Calculated properties

r²SCAN+SOC predicts that I substituting for Te (site 3 of 3) in ZrMoSeTe3 (space group P3m1) (1 in 12) has a DOS within ~0.4 eV of EF of 0.378 states/eV per atom.
BEEF-vdW gives a neutral N vacancy (site 1 of 4) in GaAl2N2As (space group P3m1) (48-atom cell) a DOS within ~0.4 eV of EF of 0.145 states/eV per atom.
HSE06 hybrid DFT predicts that Sr2P (space group Fd-3m, cubic) has a DOS within ~0.4 eV of EF of 0.361 states/eV per atom.
BEEF-vdW predicts that CoNiGe4 (space group Fmmm) has a DOS within ~0.4 eV of EF of 0.398 states/eV per atom.
optPBE-vdW predicts that Co replacing Ni (next to 3 Ge) in Ni2La2GeSi (space group P-6m2, hexagonal) (1 in 8) has a DOS within ~0.4 eV of EF of 0.962 states/eV per atom.
rVV10 gives Ni replacing Si in CoRhSrSi2 (space group I-4m2, tetragonal) (1 in 10) a DOS within ~0.4 eV of EF of 0.537 states/eV per atom.
DFT (PBEsol) gives AuPdCa (space group C2/m, monoclinic) a DOS within ~0.4 eV of EF of 0.360 states/eV per atom.
DFT (PBEsol) gives a neutral missing Cu atom in PtCuSb (space group F-43m, cubic) (24-atom cell) a DOS within ~0.4 eV of EF of 0.497 states/eV per atom.
r²SCAN-L gives neutral Ru on the Ir site in Ir3RuO8 (space group R-3, rhombohedral) (24-atom cell) a DOS within ~0.4 eV of EF of 0.603 states/eV per atom.
HSE06 hybrid DFT predicts that a neutral H interstitial defect in Pb2AsI (space group R3m, rhombohedral) (28-atom cell) has a DOS within ~0.4 eV of EF of 0.136 states/eV per atom.
SG4 gives a neutral Y vacancy (site 2 of 2) in La12Y3Sc (space group P4/mmm) (32-atom cell) a DOS within ~0.4 eV of EF of 1.607 states/eV per atom.
DFT-LDA predicts that YScGe2 (space group Pmc21) has a DOS within ~0.4 eV of EF of 0.522 states/eV per atom.
HSE06 hybrid DFT predicts that Nb2O2F3 (space group C2/c, monoclinic) (remark: doubtful: this method may have relaxed the cell to another structure than the given one) has a DOS within ~0.4 eV of EF of 0.049 states/eV per atom.
AM05 gives Pt replacing Ag in Ag2Au (space group I4/mmm, tetragonal) (1 in 18) (remark: doubtful) a DOS within ~0.4 eV of EF of 0.249 states/eV per atom.
DFT (PBEsol) predicts that neutral As on the Ga site (next to 1 N) in Ga3B5N4As4 (space group Cm, monoclinic) (32-atom cell) (remark: doubtful: this method may have relaxed the cell to another structure than the given one) has a DOS within ~0.4 eV of EF of 0.113 states/eV per atom.
DFT (PBEsol) gives Hf3TiP5 (space group Cm) a DOS within ~0.4 eV of EF of 0.357 states/eV per atom and a mixing energy relative to Ti4P5 and Hf4P5 in the I4/m structure of 17.66 meV per atom.
vdW-DF-C09 gives GeSi13C2 (space group Cm) a DOS within ~0.4 eV of EF of 0.111 states/eV per atom.
r2SCAN meta-GGA predicts that Mg4GaSn3 (space group P4/mmm) (remark: doubtful) has a DOS within ~0.4 eV of EF of 0.413 states/eV per atom.
HSE06 hybrid DFT predicts that a neutral missing Sr atom in Ga2Pt4Sr (space group P42/mnm, tetragonal) (28-atom cell) has a DOS within ~0.4 eV of EF of 0.291 states/eV per atom.
r2SCAN meta-GGA predicts that RhRu3Y2Si4 (space group P-4m2, tetragonal) has a DOS within ~0.4 eV of EF of 0.409 states/eV per atom.
HSE06 hybrid DFT gives Na substituting for Ti in Ti2Ag (space group I4/mmm) (1 in 18) a DOS within ~0.4 eV of EF of 0.435 states/eV per atom.
HSE06 hybrid DFT predicts that P replacing N in Ga2Ta3N (space group P4132, cubic) (25% P) (remark: doubtful: the average over energy may be far from the value at the Fermi level itself, and can even change the other way) has a DOS within ~0.4 eV of EF of 0.326 states/eV per atom.
rev-vdW-DF2 predicts that HfTi2S3Se3 (space group Cm) has a DOS within ~0.4 eV of EF of 0.299 states/eV per atom.
r²SCAN+rVV10 predicts that neutral Re on the Se site (site 2 of 4) in ReMoNb2Se8 (space group Pmm2, orthorhombic) (24-atom cell) has a DOS within ~0.4 eV of EF of 0.349 states/eV per atom.
DFT (PBEsol) gives Al6Pt3Pd5La2 (space group Pm, monoclinic) a DOS within ~0.4 eV of EF of 0.476 states/eV per atom and a mixing energy relative to LaPt4Al3 and LaPd4Al3 in the R-3m structure of 30.50 meV per atom.
r²SCAN+rVV10 gives Si replacing Ga (4-fold site) in Ga3ZnAu4Ba2 (space group C222, orthorhombic) (1 in 9) a DOS within ~0.4 eV of EF of 0.462 states/eV per atom.
MS-B86bl gives Fe replacing vanadium (9-fold site) in AlV3 (space group P4/mmm, tetragonal) (1 in 24) (remark: doubtful) a DOS within ~0.4 eV of EF of 0.696 states/eV per atom, a spin polarization near EF of 3.78 %, a net spin magnetic moment per cell of 3.041 Bohr magnetons and a maximum local spin moment of 1.602 Bohr magnetons.
DFT (PBEsol) predicts that Al2PtRhFe2Ti2 (space group P-4m2, tetragonal) has a DOS within ~0.4 eV of EF of 0.541 states/eV per atom, a spin polarization near EF of 38.65 % and a maximum local spin moment of 0.739 Bohr magnetons.
r2SCAN meta-GGA gives Mg substituting for Nb in A15 Nb3Al (space group Pm-3n) (1 in 24) a DOS within ~0.4 eV of EF of 0.982 states/eV per atom.
DFT (PBEsol) predicts that FeBe12 (space group I4/mmm, tetragonal) has a DOS within ~0.4 eV of EF of 0.214 states/eV per atom.
DFT (PBEsol) gives a neutral missing C atom in V3C (space group Pmmn, orthorhombic) (32-atom cell) a DOS within ~0.4 eV of EF of 0.749 states/eV per atom.
HSE06 hybrid DFT predicts that a neutral missing C atom (site 1 of 3) in Ti5NbC6 (space group P-3m1, trigonal) (48-atom cell) has a DOS within ~0.4 eV of EF of 0.198 states/eV per atom.